{"formula": "HfS2 monolayer on a polar CuBiP2S6 monolayer", "case": "polar layer strained into a √3×√3 on 1×1 coincidence cell at 30° rotation, with both its copper side and its dipole facing HfS2", "xc": "HSE06 on r²SCAN+rVV10 geometries", "remark": "not checked against measurements", "VBO (HfS2 − polar layer) [eV]": -0.612, "valence band edge E_v of HfS2 referenced to the vacuum level beneath the polar layer [eV]": -7.384, "ΔE_C (HfS2 − polar layer) [eV]": -1.465, "E_CBM(HfS2) − E_vac(below the polar layer) [eV]": -5.291}
{"formula": "vertical heterostructure of one PtSe2 monolayer on one polar α-In2Se3-type Al2Se3 monolayer", "case": "1×1-on-1×1 interface, polar layer strained to the common lattice, its dipole oriented away from the PtSe2 adjoining its hexacoordinate side", "xc": "rev-vdW-DF2 with spin-orbit coupling", "remark": "not checked against measurements", "VBO (PtSe2 − polar layer) [eV]": 0.961, "valence band edge E_v of PtSe2 referenced to the vacuum level beneath the polar layer [eV]": -3.747, "ΔE_C (PtSe2 − polar layer) [eV]": 0.584, "E_CBM(PtSe2) − E_vac(below the polar layer) [eV]": -2.586}